Simulation summary

Within optB88-vdW//rev-vdW-DF2, surface-bound NH3 on silicon-terminated NiSi2(111) (remark: the same calculation in rev-vdW-DF2 missed its lab check) is found to have an adsorption energy (negative if bound) of -0.75 eV.

Within rev-vdW-DF2, the band of the twist of SiH2 bonded to two O (mixed with the symmetric Si-O stretch of O bonded to two Si; motion of the slab's own bonds; one mode per cell) at the reacting site after the step O-H* + O-SiH3* → (O)2SiH2* + H2 (earlier: SiH3(NiPr2) binds at O-H and loses NiPr2 as HNiPr2) on amorphous SiO2 with 4.1 OH per nm² (1.5 nm² cell) (remark: such values missed their lab check in r2SCAN+rVV10; one small patch, and a learned potential made the glass; the product may have lower forms; less sure, as it couples to atoms that were held) is found to have a harmonic wavenumber of 703 cm-1.

Within optB88-vdW//rev-vdW-DF2, Ti(CH3)2Cl2 on Al-terminated gamma-TiAl(110) (remark: the same calculation in rev-vdW-DF2 missed its lab check) is found to have a formation energy (against Ti(s), CH4(g), HCl(g) and H2(g)) of -3.50 eV.

Within HSE06 + Boltzmann transport with a constant relaxation time, D024 ZrPd3 (space group P63/mmc) (r2SCAN structure) (remark: the same calculation in r2SCAN missed its lab check on Hall coefficients for a constant mean free path; a component's sign depends on the scattering that is assumed) is found to have an ordinary weak-field Hall coefficient at 295 K (negative if electron-like) (field along a) of 8.15 ×10⁻¹⁰ m³/C, an ordinary weak-field Hall coefficient at 295 K (negative if electron-like) (field along c) of 24.3 ×10⁻¹⁰ m³/C and an ordinary weak-field Hall coefficient at 295 K (negative if electron-like) (averaged over directions) of 13.5 ×10⁻¹⁰ m³/C.

Rh(cyclo[CCHCHCHCH])(C2H4)2 adsorbed on Si-terminated MnP-type RhSi(011) (axes b < a < c) was studied in rev-vdW-DF2, where its shortest bond from adsorbate Rh to surface Si equals 2.35 Å, its shortest bond from adsorbate Rh to surface Rh equals 2.79 Å, its shortest bond from adsorbate C to surface Rh equals 2.27 Å, its shortest bond from adsorbate C to surface Si equals 2.04 Å, its longest Rh-C bond length within the adsorbate equals 2.27 Å and its longest C-C bond length within the adsorbate equals 1.50 Å.

Within HISS, the point defect Mg_Hf in monoclinic hafnium oxide (N↑ − N↓ equivalent to 1 μB at q = -1 and 0 μB at q = -2) (remark: one charge is never the lowest (negative U)) is found to have a mass-weighted displacement ΔQ between the charge states (-1/-2) of 3.26 amu^½ Å and a largest displacement of an atom between the charge states (-1/-2) of 0.17 Å.

The reaction H* + H* → H2(g) (recombinative desorption) at neighbouring atoms of two dimers in one row (Si-H and Si-H) on otherwise clean Si(001)-2×1 in which one Ge atom sits in the nearest like top site that has no bond to the site (A = 2.36 nm² per surface cell) was studied in transition-state theory on r2SCAN+rVV10 (remark: this method missed its lab check on barriers; a bare dimer is flat rather than buckled in some state), where its log10 of the rate constant of crossing the barrier in s⁻¹ (400 °C) equals -2.5, its log10 of the rate constant of crossing the barrier in s⁻¹ (600 °C) equals 1.3, its log10 of the rate constant of crossing the barrier in s⁻¹ (800 °C) equals 3.7 and its log10 of the rate constant of crossing the barrier in s⁻¹ (1000 °C) equals 5.3.

Within LAK on r2SCAN geometries, an In atom (neighbours O at 2.08, 2.14, 2.21 and 2.29 Å; nearest metal Zn at 2.81 Å; 1.78 Å from the defect) with the most spin in its sphere at an O vacancy (charge +1; the missing O was bonded to 1 In, 1 Ga and 1 Zn; nearest metals In at 1.8 Å, Ga at 2.2 Å, Zn at 2.2 Å, Zn at 2.8 Å and Ga at 3.0 Å) in amorphous phase of InGaZnO4 (3 K/ps quench) (remark: not checked against measurements; a learned potential made the glass; it may ionize in a larger cell; the isotropic part lacks core polarization; this form is never the stable one in HSE06) is found to have an isotropic ¹¹⁵In hyperfine coupling of 2990 MHz, a principal ¹¹⁵In hyperfine value (smallest in size) of 2936 MHz, a principal ¹¹⁵In hyperfine value (middle in size) of 2940 MHz and a principal ¹¹⁵In hyperfine value (largest in size) of 3095 MHz.

H⁺ fragment ion production via e⁻ + SiH3(NSi2H6) → SiH2(NSi2H6) + H⁺ + 2e⁻ in the gas phase was studied in r2SCAN-D4//ωB97X-D3(BJ) (remark: not checked against measurements), where its thermochemical threshold energy at 0 K equals 17.28 eV.

one Mo adatom on the Cu(110) surface biaxially compressed by 1.5% was studied in transition-state theory on r2SCAN+rVV10 (remark: not checked against measurements; the adatom is metastable, as it's lower once it enters or rearranges the surface; functionals disagree on its spin), where its rate per path of hopping in the second easiest direction (25 °C) equals 6.1e-09 s⁻¹, its rate per path of hopping in the second easiest direction (100 °C) equals 9.2e-05 s⁻¹, its rate per path of hopping in the second easiest direction (250 °C) equals 5.4 s⁻¹ and its rate per path of hopping in the second easiest direction (400 °C) equals 2300 s⁻¹.

the reaction CH2CH* → CH2C* + H* on Si-terminated ZrSi2(021) (axes c < a < b) was studied in harmonic transition-state theory on optB88-vdW//rev-vdW-DF2 (remark: the same calculation in rev-vdW-DF2 missed its lab check on barriers), where its log10 of the forward rate constant in s⁻¹ (200 °C) equals 4.2, its log10 of the forward rate constant in s⁻¹ (300 °C) equals 5.7, its log10 of the forward rate constant in s⁻¹ (400 °C) equals 6.8 and its log10 of the backward rate constant in s⁻¹ (300 °C, per site at unit coverages) equals 7.4.

Within one-shot HSE06 on r2SCAN+rVV10 orbitals and geometries, a free-standing (112) film of 8 cation layers cut from tetragonal (P42/nmc) Hf0.5Zr0.5O2 (indexed on a 3.6 × 3.6 × 5.2 Å cell, Hf and Zr in alternate planes, with 1 × (3 O replaced by 2 N) on each face per 37 Å² cell) (remark: not checked against measurements; it may have no barrier to the lower form; only metastable) is found to have a surface energy (mean of both faces, relative to the crystal and free NH3 and H2O at 0 K) of 3.31 J/m² and an energy relative to the bulk monoclinic (P21/c) phase and free NH3 and H2O at 0 K of 1072.6 meV per cation.

Within r2SCAN ΔSCF on r2SCAN+rVV10 geometries, a C atom (bonded to 2 F, and to 2 Si of the surface) of intact adsorbed CF2 on pristine (010) facet of Pnma NiSi (smallest lattice constant b) (θ = 0.89 nm⁻²) (remark: not checked against measurements; the thin slab distorts; the surface is metastable, as it has a lower form; at best metastable, as a reacted form is lower; a bond of the surface opens) is found to have a core-level C 1s binding-energy shift (relative to C bonded to 2 F in gaseous CF2, after adding the adsorbate-free surface's work function) of -6.54 eV, an initial-state part of the C 1s shift (relative to C bonded to 2 F in gaseous CF2, after adding the adsorbate-free surface's work function) of -1.18 eV and a final-state (screening) part of the C 1s shift (relative to C bonded to 2 F in gaseous CF2, after adding the adsorbate-free surface's work function) of -5.36 eV.

An O atom (bonded to 2 In and 1 Ga; to 3 In and 1 Ga without the defect; 3.12 Å from the defect) at an O vacancy (charge 0; the missing O was bonded to 3 In and 1 Ga; nearest metals In at 1.4 Å, Ga at 2.1 Å, In at 2.3 Å, In at 2.6 Å and Zn at 3.3 Å) in amorphous phase of In-Ga-Zn-O with 3:2:1 cation stoichiometry was studied in r²SCAN (remark: not checked against measurements; a learned potential made the glass; it may ionize in a larger cell; with the core hole its sign may differ), where its initial-state O 1s binding-energy shift (relative to its element's mean in the defect-free film) equals -0.06 eV and its initial-state O 1s binding-energy shift (relative to the same atom without the defect) equals -0.37 eV.

the gas-phase reaction SiCl(CH3)3 + SiH(OSiH3)3 → Si(CH3)3(Si(OSiH3)3) + HCl (second reactant: a molecular model of a hydride; surface modeled: silica) was studied in transition-state theory with Eckart tunneling on ωB97M-V//ωB97X-D3(BJ) (remark: not checked against measurements), where its log10 of the rate constant in cm³ molecule⁻¹ s⁻¹ (100 °C, high-pressure limit) equals -47.2, its log10 of the rate constant in cm³ molecule⁻¹ s⁻¹ (200 °C, high-pressure limit) equals -40.3, its log10 of the rate constant in cm³ molecule⁻¹ s⁻¹ (300 °C, high-pressure limit) equals -35.8 and its log10 of the rate constant in cm³ molecule⁻¹ s⁻¹ (400 °C, high-pressure limit) equals -32.6.

TiBr4 adsorbed on Si-terminated C54-TiSi2(111) was studied in rev-vdW-DF2 (remark: some starts fell apart, so it may be short-lived), where its shortest bond from adsorbate Ti to surface Si equals 2.52 Å, its shortest bond from adsorbate Ti to surface Ti equals 3.33 Å, its shortest bond from adsorbate Br to surface Ti equals 2.74 Å and its longest Ti-Br bond length within the adsorbate equals 2.61 Å.